DFT results

r²SCAN gives the (010) surface of Sr2CeIrO6 (P21/c) (8.8 Å film) a DOS within ~0.2 eV of E$_{F}$ of 0.203 states/eV per atom, an electron spin polarization in an energy window around E$_{F}$ of -89.75 % and a largest atomic spin magnetic moment of 0.479 μB. HSE06 gives a (1 0 1)-oriented surface of Ag$_{3}$Cu$_{2}$ (P4/nmm) (5.6 Å film) a DOS within ~0.2 eV of E$_{F}$ of 0.227 states/eV per atom. PBEsol predicts that a (1 0 0)-oriented surface of LaY$_{2}$In (I$\bar{4}$m2) (9.5 Å film) has a DOS within ~0.2 eV of E$_{F}$ of 1.405 states/eV per atom. HSE06 predicts that the (101) surface of MoIr3Al2 (P4/mmm) (13.8 Å film) has a DOS within ~0.2 eV of E$_{F}$ of 0.218 states/eV per atom. optB86b-vdW gives CuAl$_{2}$Se$_{4}$ (I$\bar{4}$2m) a DOS within ~0.2 eV of E$_{F}$ of 0.577 states/eV per atom. HISS gives the (0001) surface of Mg4NiCu2 (R-3m) (14.0 Å film) a DOS within ~0.2 eV of E$_{F}$ of 0.371 states/eV per atom. AM05 predicts that a (0 1 0)-oriented surface of TiNbMoCo (Imm2) (4.3 Å film) has a DOS within ~0.2 eV of E$_{F}$ of 1.467 states/eV per atom. HSE06 predicts that a (1 0 0)-oriented surface of TaMo$_{6}$ (I4/mmm) (7.9 Å film) has a DOS within ~0.2 eV of E$_{F}$ of 0.743 states/eV per atom. BEEF-vdW gives a (0 1 0)-oriented surface of ordered InP$_{0.4}$Sb$_{0.6}$ (Immm) (8.7 Å film) a DOS within ~0.2 eV of E$_{F}$ of 0.635 states/eV per atom. WC predicts that a (110) film of Zr$_{2}$NbAg (about 7 Å thick) has a DOS within ~0.2 eV of E$_{F}$ of 1.407 states/eV per atom. PBEsol+SOC gives a (001) film of Sc$_{3}$Se (about 8 Å thick, with Al for the outermost Sc) a DOS within ~0.2 eV of E$_{F}$ of 0.736 states/eV per atom. LDA gives Ta$_{4}$Ru$_{5}$Zn (P4/mmm) (remark: doubtful) a DOS within ~0.2 eV of E$_{F}$ of 0.855 states/eV per atom.